First-principles data

TeSe$_{5}$ (C2), I-for-Se substitution, direct coordinates 0.11 0.61 0.34, Wyckoff symbol 4c; HSE06; transition level above valence band (+1/0) 0.93 eV; transition level below conduction band (+1/0) 0.44 eV; transition level above valence band (0/-1) 1.03 eV; transition level below conduction band (0/-1) 0.35 eV; transition level above valence band (-1/-3) 1.35 eV; transition level below conduction band (-1/-3) 0.03 eV
ordered Ga$_{0.5}$Al$_{0.5}$N (Pmc2$_{1}$), missing N atom, on the 2b lattice site at 0.5, 0.34, 0.87; DD-RSH-CAM (remark: further charges may be stable); transition level above valence band (+3/+2) 1.13 eV; transition level below conduction band (+3/+2) 3.89 eV; transition level above valence band (+2/+1) 1.16 eV; transition level below conduction band (+2/+1) 3.87 eV; transition level above valence band (+1/0) 4.29 eV; transition level below conduction band (+1/0) 0.73 eV
SrIn$_{2}$S$_{4}$ (strontium indium sulfide) (Fddd), S self-interstitial; HSE06; transition level above valence band (+2/0) 0.85 eV; transition level below conduction band (+2/0) 2.37 eV; transition level above valence band (0/-2) 2.25 eV; transition level below conduction band (0/-2) 0.97 eV
ordered Hf$_{0.5}$Zr$_{0.5}$O$_{2}$ (Pc), La-for-Zr substitution neighboring a Mg-for-Hf substitution, atomically ordered alloy; HSE06 (remark: the host may rearrange around La_Zr–Mg_Hf(+2); the host may rearrange around La_Zr–Mg_Hf(+1)); transition level above valence band (+2/+1) 0.45 eV; transition level below conduction band (+2/+1) 5.13 eV